DFT results

| compound | space group | system | method | remark | result |
|---|---|---|---|---|---|
| Pb3CdS2Se2 | R-3m | - | r2SCAN | - | harmonic mean of the directional hole effective masses 0.336 mₑ |
| P1 Sr1 Zn1 | C2/m, #12 | keeping the CaZnP lattice | PBEsol | - | lowest zone-center optical phonon frequency (negative if imaginary) 116.5 1/cm |
| Al4 Cu3 Pd1 Zr4 | P2/m, #10 | - | PBEsol | - | density of electronic states g(E) within roughly 0.4 eV on either side of the Fermi level 0.870 states/eV per atom; spin polarization P close to the Fermi level 1.70 %; shear modulus (VRH average) 73.12 GPa; isotropic Young's modulus in the Voigt–Reuss–Hill (VRH) scheme 185.6 GPa; highest zone-center phonon frequency of the computed cell 432.3 1/cm; maximum site-projected spin moment 0.451 Bohr magnetons |
| Nb4RuAlN2 | P-6m2 | - | PET-MAD-S 1.6 (machine-learned potential) | - | shear modulus (VRH average) 83.18 GPa; isotropic Young's modulus in the Voigt–Reuss–Hill (VRH) scheme 219.7 GPa; c11 336.9 GPa; c12 113.7 GPa; c13 151.2 GPa; c33 334.0 GPa |
| Ni1 Sb1 Sn1 | F-43m, #216 | - | HSE06 | - | density of electronic states g(E) within roughly 0.2 eV on either side of the Fermi level 0.522 states/eV per atom; average Fermi velocity 7.881 10⁵ m/s |
| Pt3Ni2Au | P4/mmm | - | HSE06 | doubtful: the run may have ended in a false, metastable or unconverged electronic or spin state | density of electronic states g(E) within roughly 0.2 eV on either side of the Fermi level 0.358 states/eV per atom; spin polarization P close to the Fermi level -26.97 % |
| Bi1 O8 Sb1 Sc2 | Cmmm, #65 | - | PBEsol | - | B_0 172 GPa |
| Ba6 Ca2 Sr1 Zn3 | Cmm2, #35 | (001) biaxial strain, ε = -1.5% | PBEsol | - | density of electronic states g(E) within roughly 0.4 eV on either side of the Fermi level 1.160 states/eV per atom; strain-induced change in total energy 1.974 meV per atom; ⟨σ_∥⟩ (tension positive) -0.511 GPa |
| Ga1 In3 N5 Sc1 | R3m, #160 | - | HSE06 | - | cell parameter a 3.443 Å; lattice constant c 42.14 Å; D_calc 6.094 g/cm^3; mean nearest-neighbor separation 2.072 Å; shortest In–neighbor distance in the first coordination shell 2.131 Å; maximum first-shell In–neighbour separation r_max 2.172 Å |
| In1 Pt1 Zr1 | F-43m, #216 | - | LDA | - | lowest zone-center optical phonon frequency (negative if imaginary) 147.8 1/cm |
| Ge1 Si3 | P-3m1, #164 | - | PBEsol | - | atomic volume 20.6 Å3/atom |
| Ba1 Cd1 Cu2 Zn1 | I-4m2, #119 | keeping the BaCdAu2Zn lattice | BEEF-vdW | - | density of electronic states g(E) within roughly 0.2 eV on either side of the Fermi level 0.461 states/eV per atom |